At the HSE06 (relaxed in HSE06) level, oxygen interstitial in a-InGaZnO4 (at a site where it rests at charge 0 as a peroxide ion, with O bonded to Ga at 1.95 Å, In at 2.29 Å, and O bonded to Ga at 1.90 Å, Zn at 1.97 Å) (remark: a learned potential made the glass; not checked against measurements, and a related check on crystals missed; one site in one model) shows a correlation energy U of -1.15 eV. According to HISS, substitutional N at the O site in a-InGaZnO with In:Ga:Zn = 4:1:1 (at an O site originally bonded to Ga at 1.98 Å, In at 2.11 Å, In at 2.23 Å, In at 2.43 Å) (remark: a learned potential made the glass; not checked against measurements, and a related check on crystals missed; a single hole may be bound too weakly; one site in one model) has a correlation energy U of 0.18 eV. At the HISS level, interstitial O in amorphous In-Zn oxide (In:Zn = 2:1) (at a site where it rests at charge 0 as a peroxide ion, with O bonded to In at 2.07 Å, In at 2.37 Å, and O bonded to Zn at 2.02 Å, In at 2.26 Å, In at 2.28 Å) (remark: a learned potential made the glass; not checked against measurements, and a related check on crystals missed; a single hole may be bound too weakly; one site in one model; includes a lasting rearrangement of the glass) shows a correlation energy U of -1.39 eV. According to TASK, an O vacancy near the interface of SiO2 on the polar faces of 4H-SiC (4.0 Å into the amorphous SiO2 from interface 1, the Si face, (0001), of 4H-SiC against SiO2, at a site bonded to 2 Si) (remark: one site in one model; a nearby site is lower; a lower state of another sort isn't counted; the same calculation in HSE06 missed its lab check) has an effective Hubbard correlation energy U of the defect at charge +1 of -0.33 eV. According to r2SCAN, near-interfacial oxygen vacancy in the HfO2/Si(001) system (2.6 Å into the amorphous HfO2 from interface 2, the lower (001) face of Si against HfO2, at a site bonded to 3 Hf) (remark: one site in one model; a lower structure may be missing; the same calculation in HSE06 missed its lab check) has an effective Hubbard correlation energy U of the defect at charge +1 of 0.29 eV. At the r2SCAN level, H interstitial close to the Si(001)/SiO2 interface (7.1 Å into the Si from interface 1, bonded to 2 Si at charge +1, bonded to 1 Si at charge -1) (remark: one site in one model; its depth differs with its charge; the same calculation in HSE06 missed its lab check) shows an effective Hubbard correlation energy U of the defect at charge 0 of -0.09 eV. At the r2SCAN level, interstitial O in amorphous Ga-Zn oxide (Ga:Zn = 5:1) (at a site where it rests at charge 0 as a peroxide ion, with O bonded to Ga at 2.00 Å, Zn at 2.32 Å, and O bonded to Ga at 1.89 Å, Ga at 1.93 Å) (remark: a learned potential made the glass; not checked against measurements, and a related check on crystals missed; a single hole may be bound too weakly; one site in one model) shows a correlation energy U of -0.64 eV. At the DD-PBE0 level, substitutional N at the O site in a-InGaZnO with In:Ga:Zn = 1:3:2 (at an O site originally bonded to Ga at 1.82 Å, Zn at 1.99 Å, Zn at 2.00 Å, Zn at 2.02 Å) (remark: a learned potential made the glass; not checked against measurements, and a related check on crystals missed; a single hole may be bound too weakly; one site in one model) shows a correlation energy U of -0.36 eV.